Crystal, Space group, Functional, Wavelength of the reflectance dip [nm], Reflectivity at the bottom of the spectral dip [%]
Al2GaRhSc3Sn2, "Amm2, No. 38", DFT-r2SCAN, 570, 45
Bi2RhSr, "P4/nmm, No. 129", r²SCAN+rVV10, 720, 57
Ag2SbTe3, "Immm, No. 71", r²SCAN+rVV10, 600, 56
Fe4Hf3Sc, "R-3m, No. 166", DFT-r2SCAN, 520, 46
MgNi4Rh, F-43m, DFT-r2SCAN, 580, 57
AlPtRhZn, "F-43m, No. 216", DFT-r2SCAN, 420, 36
As3CuPt4Sr2, "P-4m2, No. 115", DFT-r2SCAN, 700, 44
Ag4Si4Y3, "Immm, No. 71", DFT-r2SCAN, 480, 37
Ga2Pd5Sc, "I4/mmm, No. 139", DFT-r2SCAN, 650, 49
Ni2TiZn, "P4/mmm, No. 123", DFT-r2SCAN, 440, 47
Ag2Mg2Y, "I4/mmm, No. 139", DFT-r2SCAN, 390, 45
PdCu3Al2, Fddd, DFT-r2SCAN, 520, 46